Calculated properties

Task: estimate the DFT-r2SCAN result for SnMn₂CaO₆ [R3, no. 146].
Answer: lattice constant a 5.270 Å and cell length c 14.32 Å

Task: estimate the r2SCAN+rVV10 result for a Cd substitutional on Sb (site 1 of 2) in hexagonal GeSb₄Te₇ (substitution level 1/16).
Answer: lattice constant a 4.249 Å, cell length c 24.00 Å, average bond length at the dopant site (6 nearest neighbors) 3.048 Å and relative change in mean atomic volume -1.518 %

Task: estimate the DFT-r2SCAN result for In₂SbBi [I4̄2d, no. 122].
Answer: lattice constant a 6.658 Å, cell length c 13.30 Å, mass density 6.310 g/cm³, average nearest-neighbor distance 2.866 Å and mean interatomic distance between indium and its 4 nearest neighbouring atoms 2.883 Å

Q: What does DFT-r2SCAN give for a Cl substitutional on B (next to 2 B) in NiMo₃B₃ [Cmcm, no. 63] (substitution level 1/18)?
A: The lattice constant a is 3.191 Å, the cell length b is 8.561 Å, the cell length c is 10.76 Å, the average bond length at the dopant site (2 nearest neighbors) is 2.223 Å and the relative change in mean atomic volume is 2.510 %.

Task: estimate the DFT-r2SCAN result for Ga₈P₇As [R3, no. 146].
Answer: lattice constant a 9.506 Å and cell length c 11.64 Å

Q: What does DFT-r2SCAN give for In substituting for Ta in M'-YTaO4 [P2/c] (1 in 4)?
A: The lattice constant a is 5.194 Å, the cell length b is 5.469 Å, the cell length c is 5.303 Å, the average bond length at the dopant site (6 nearest neighbors) is 2.164 Å and the relative change in mean atomic volume is 1.776 %.

Q: What does DFT-r2SCAN give for Sr2CaPd3Sb4 [C222]?
A: The lattice constant a is 6.564 Å, the cell length b is 6.568 Å and the cell length c is 11.89 Å.

Task: estimate the DFT-r2SCAN result for Ag at a substitutional site in Ru (doped with 4.17% silver).
Answer: lattice constant a 2.710 Å, cell length c 4.282 Å, average bond length at the dopant site (12 nearest neighbors) 2.722 Å and relative change in mean atomic volume 0.947 %

Q: What does DFT-r2SCAN give for a vanadium substitutional on Fe in GaFe₂Sr₃O₉ [P3̄m1, no. 164] (substitution level 1/6)?
A: The lattice constant a is 5.421 Å, the cell length c is 6.644 Å, the average bond length at the dopant site (6 nearest neighbors) is 1.884 Å and the relative change in mean atomic volume is 0.443 %.

Q: What does DFT-r2SCAN give for Al₃PtIr₁₄ [Cmmm, no. 65] (middle pair)?
A: The lattice constant a is 11.53 Å, the cell length b is 11.61 Å, the cell length c is 7.630 Å and the closest separation of the Pt atom pair is 3.815 Å.

Task: estimate the DFT-r2SCAN result for a Co substitutional on Si (site 4 of 5) in SiC [P3m1, no. 156] (substitution level 1/20).
Answer: lattice constant a 3.082 Å, cell length c 12.60 Å, average bond length at the dopant site (4 nearest neighbors) 1.927 Å and relative change in mean atomic volume 0.264 %

Q: What does DFT-r2SCAN give for Sb substituting for Ge (site 1 of 4) in Sn3Ge4Se2Te5 [Cm] (6.25% Sb)?
A: The lattice constant a is 7.919 Å, the cell length b is 4.284 Å, the cell length c is 24.36 Å, the average bond length at the dopant site (6 nearest neighbors) is 3.092 Å and the relative change in mean atomic volume is 1.002 %.

Task: estimate the DFT-r2SCAN result for Li2SnGeS4 [Cm].
Answer: lattice constant a 8.333 Å, cell length b 9.195 Å and cell length c 5.953 Å

Q: What does DFT-r2SCAN give for a P substitutional on N (site 2 of 6) in V₂Nb₅CN₆ [P3m1, no. 156] (doped with 16.7% phosphorus)?
A: The lattice constant a is 2.957 Å, the cell length c is 20.27 Å, the average bond length at the dopant site (6 nearest neighbors) is 2.424 Å and the relative change in mean atomic volume is 6.119 %.

Task: estimate the DFT-r2SCAN result for MgCaBa₃ [Cmcm, no. 63].
Answer: lattice constant a 6.444 Å, cell length b 25.02 Å, cell length c 6.413 Å, mass density 3.061 g/cm³, average nearest-neighbor distance 3.931 Å and minimum distance between any two atoms 3.911 Å

Q: What does DFT-PBEsol give for FeVNb₂ [P4/mmm, no. 123]?
A: The lattice constant a is 4.328 Å, the cell length c is 3.067 Å, the mass density is 8.456 g/cm³, the average nearest-neighbor distance is 2.652 Å, the mean interatomic distance between niobium and its 8 nearest neighbouring atoms is 2.652 Å and the mean interatomic distance between vanadium and its 8 nearest neighbouring atoms is 2.652 Å.

Task: estimate the DFT-r2SCAN result for NbW₂TiO₈ [Pmmm, no. 47].
Answer: lattice constant a 2.827 Å, cell length b 6.857 Å and cell length c 6.919 Å

Experiment gives Zr2La2O7 (Fd-3m) a = 10.793 Å (298 K).
Q: What does DFT-r2SCAN give for Zr₂La₂O₇ pyrochlore?
A: The lattice constant a is 10.81 Å.

Q: What does r2SCAN+rVV10 give for TaWS2Se2 [R3m]?
A: The lattice constant a is 3.314 Å and the cell length c is 37.89 Å.

Q: What does DFT-r2SCAN give for a P substitutional on C in ZnPtC₄N₄ [P4₂/mcm, no. 132] (substitution level 1/16)?
A: The lattice constant a is 5.378 Å, the cell length c is 13.58 Å, the mean dopant–nearest-neighbour distance is 1.490 Å and the relative change in mean atomic volume is 1.823 %.

Q: What does DFT-r2SCAN give for Li substituting for Pd in Ti6PdAu [Pm-3] (1 in 4)?
A: The lattice constant a is 5.073 Å, the average bond length at the dopant site (12 nearest neighbors) is 2.878 Å and the relative change in mean atomic volume is 0.603 %.

Q: What does DFT-r2SCAN give for a vanadium substitutional on Mn in Pd₉Mn₂Y [P4/mmm, no. 123] (substitution level 1/4) (remark: not the ground state)?
A: The lattice constant a is 3.986 Å, the cell length c is 11.78 Å, the average bond length at the dopant site (12 nearest neighbors) is 2.751 Å and the relative change in mean atomic volume is -0.290 %.

Task: estimate the DFT-r2SCAN result for a K substitutional on Sr (site 1 of 2) in Ag₂Sr₂SeTeF₂ [P4mm, no. 99] (substitution level 1/8).
Answer: lattice constant a 4.258 Å, cell length c 9.593 Å, average bond length at the dopant site (4 nearest neighbors) 2.702 Å and relative change in mean atomic volume 1.379 %

Q: What does DFT-r2SCAN give for Ga₂InCa₅ [I4/mcm, no. 140]?
A: The lattice constant a is 8.060 Å and the cell length c is 14.98 Å.

Q: What does DFT-r2SCAN give for a Hf substitutional on Ti in IrMoTiZr [F4̄3m, no. 216] (substitution level 1/8)?
A: The lattice constant a is 6.432 Å, the average bond length at the dopant site (8 nearest neighbors) is 2.817 Å and the relative change in mean atomic volume is 0.953 %.

Q: What does DFT-r2SCAN give for Pt₄Fe [I4/m, no. 87]?
A: The lattice constant a is 6.154 Å, the cell length c is 3.919 Å, the mass density is 18.71 g/cm³, the average nearest-neighbor distance is 2.724 Å and the minimum distance between any two atoms is 2.721 Å.

Q: What does DFT-r2SCAN give for Ru2PtAl3 [Cmmm]?
A: The lattice constant a is 4.188 Å, the cell length b is 12.60 Å and the cell length c is 3.063 Å.

Task: estimate the DFT-HSE06 result for a Nb substitutional on vanadium in VZrO₄F [C2/m, no. 12] (substitution level 1/4).
Answer: lattice constant a 9.090 Å, cell length b 6.794 Å, cell length c 6.574 Å, average bond length at the dopant site (4 nearest neighbors) 1.821 Å and relative change in mean atomic volume 2.587 %

Task: estimate the DFT-r2SCAN result for Cd substituting for Al in Ba2CaPt7Al2 [C2/m] (1 in 6).
Answer: lattice constant a 9.763 Å, cell length b 5.641 Å, cell length c 9.265 Å, average bond length at the dopant site (6 nearest neighbors) 2.650 Å and relative change in mean atomic volume 0.979 %

Task: estimate the DFT-r2SCAN result for a Zn substitutional on Cu (site 2 of 2) in TaCu₃Se₂Te₂ [Cmm2, no. 35] (substitution level 1/12).
Answer: lattice constant a 8.166 Å, cell length b 8.369 Å, cell length c 5.786 Å, average bond length at the dopant site (6 nearest neighbors) 2.721 Å and relative change in mean atomic volume 0.207 %

Task: estimate the r2SCAN+D3(BJ) result for Pt2SSe3 [P21/m].
Answer: lattice constant a 5.263 Å, cell length b 7.352 Å, cell length c 6.373 Å, mass density 8.876 g/cm³, average nearest-neighbor distance 2.451 Å and β (conventional cell) 90.07 °

Task: estimate the DFT-r2SCAN result for a Lu substitutional on Rh in RhTi₂ [I4/mmm, no. 139] (substitution level 1/9).
Answer: lattice constant a 3.107 Å, cell length c 9.725 Å, average bond length at the dopant site (8 nearest neighbors) 2.787 Å and relative change in mean atomic volume 2.946 %